* SiH3(NMe2) adsorbed on hydroxylated monoclinic ZrO2(001), with 7.5 bridging OH per nm², 0.93 intact molecules per nm²: rev-vdW-DF2//r2SCAN+rVV10 (remark: not checked against measurements; at best metastable, as a reacted form is lower in r2SCAN+rVV10) adsorption energy (negative if bound) -0.69 eV
* HCl on O-precovered Ru(0001) (9.8 O/nm²), periodic surface cell of 1.02 square nanometres: RPBE//rev-vdW-DF2 (remark: the same calculation in rev-vdW-DF2 missed its lab check on clean surfaces) adsorption energy E_ads (negative = bound) 0.02 eV